First-principles data

Crystal  System  Functional  Remark  Result
fluorinated wurtzite ZnO(10-10), with 11.9 F per nm²  N atom (bonded to 2 C, and to Zn of the surface) of intact adsorbed pyridine, coverage 0.75 per nm²  r2SCAN+rVV10  the surface is metastable, as it has a lower form; a bond of the surface opens  bond length N-C 1.34 Å; bond length N-Zn (to the surface) 2.01 Å; height above the adsorbate-free surface's top heavy atom 1.3 Å
bare (100)-oriented germanium surface with asymmetric dimers in a primitive (2×2) pattern  N atom (in C6H18HfN3; bonded to 2 C and Hf) of the adsorbed product of the step Hf(NMe2)3* → Hf(NMe2)2* + NMe2* (earlier: Hf(NMe2)4 dissociates at its bond to NMe2), coverage = 0.78/nm2  r2SCAN+rVV10  the product may have lower forms  bond length N-C 1.45 Å; bond length N-Hf 2.00 Å; height above the adsorbate-free surface's top heavy atom 2.1 Å
hydroxyl-covered monoclinic HfO₂(001) with a bridging OH density of 7.6 × 10¹⁴ cm⁻²  N atom (in C12H29N3Ta; bonded to C and Ta) of the adsorbed product of the step O-H* + Ta(NtBu)(NEt2)3 → O-Ta(NtBu)(NEt2)2* + HNEt2, coverage = 0.95/nm2  r2SCAN+rVV10  the product may have lower forms  bond length N-C 1.44 Å; bond length N-Ta 1.78 Å; height above the adsorbate-free surface's top heavy atom 2.2 Å
clean TiN(100)  N atom (bonded to 2 C and Si, and to Ti of the surface) of intact adsorbed SiH3(NMe2), coverage = 0.86/nm2  r2SCAN+rVV10  -  bond length N-C 1.47 Å; bond length N-Si 1.80 Å; bond length N-Ti (to the surface) 2.45 Å; height above the adsorbate-free surface's top heavy atom 2.3 Å